First-principles data

According to one-shot HSE06 on r²SCAN+rVV10 orbitals and geometries, a free-standing (101) film of 6 cation layers cut from tetragonal (P42/nmc) HfO2 (indexed on a 3.6 × 3.6 × 5.2 Å cell, bare, doped with 2 Sm for Hf and 1 O vacancy per 45 Å² cell, dopants in the outermost cation layer) (remark: the same calculation in r2SCAN+rVV10 missed its lab check; the doped film is only metastable; the doped film is only metastable with the dopants in the middle) has a segregation energy from the film's middle (negative if favorable) of -0.851 eV per Sm.